Calculated properties

* KBa2PaS5 (Immm): r²SCAN+rVV10 avg. Bader vol. (K) 26.0 Å3, avg. Bader vol. (Ba) 28.6 Å3, avg. Bader vol. (Pa) 18.1 Å3, avg. Bader vol. (S) 36.7 Å3
* AlZn2PdIr2Zr3 (Amm2): r2SCAN avg. Bader vol. (Zr) 13.6 Å3, avg. Bader vol. (Ir) 25.9 Å3, avg. Bader vol. (Pd) 23.2 Å3, avg. Bader vol. (Zn) 14.9 Å3, avg. Bader vol. (Al) 8.7 Å3
* skutterudite iridium triphosphide: r2SCAN avg. Bader vol. (Ir) 17.6 Å3, avg. Bader vol. (P) 15.7 Å3
* NiAsTe (Pmn21): r2SCAN avg. Bader vol. (As) 20.5 Å3, avg. Bader vol. (Ni) 12.4 Å3, avg. Bader vol. (Te) 25.4 Å3
* ZrRuAl5 (P4/mmm): r2SCAN avg. Bader vol. (Zr) 16.1 Å3, avg. Bader vol. (Ru) 36.9 Å3, avg. Bader vol. (Al) 13.1 Å3
* Cu2Ti3NbP6O24 (R3): r²SCAN+U avg. Bader vol. (Cu) 13.8 Å3, avg. Bader vol. (Ti) 7.1 Å3, avg. Bader vol. (Nb) 9.0 Å3, avg. Bader vol. (P) 2.8 Å3, avg. Bader vol. (O) 15.5 Å3
* Sr-Rh-Cu-Zn compound Sr4RhCuZn2 (P-6m2): r²SCAN+rVV10 avg. Bader vol. (Sr) 34.7 Å3, avg. Bader vol. (Rh) 34.5 Å3, avg. Bader vol. (Cu) 28.2 Å3, avg. Bader vol. (Zn) 27.7 Å3
* zinc iron molybdenum oxide (Zn3Fe4Mo6O24) (P-1): r²SCAN+U avg. Bader vol. (Zn) 10.3 Å3, avg. Bader vol. (Fe) 9.6 Å3, avg. Bader vol. (Mo) 11.2 Å3, avg. Bader vol. (O) 15.3 Å3
* Ca-Mn-Rh compound CaMnRh (P4/nmm): r2SCAN avg. Bader vol. (Ca) 15.0 Å3, avg. Bader vol. (Mn) 14.2 Å3, avg. Bader vol. (Rh) 32.3 Å3
* Sc-Mo-Rh compound ScMoRh6 (P4/mmm): r2SCAN avg. Bader vol. (Sc) 9.2 Å3, avg. Bader vol. (Mo) 12.5 Å3, avg. Bader vol. (Rh) 15.5 Å3
* yttrium magnesium aluminum germanide (YMgAlGe2) (P3m1): r2SCAN avg. Bader vol. (Y) 16.5 Å3, avg. Bader vol. (Mg) 6.3 Å3, avg. Bader vol. (Al) 11.4 Å3, avg. Bader vol. (Ge) 37.3 Å3
* La8Sn5As (I-4): r2SCAN avg. Bader vol. (La) 26.2 Å3, avg. Bader vol. (Sn) 43.3 Å3, avg. Bader vol. (As) 37.1 Å3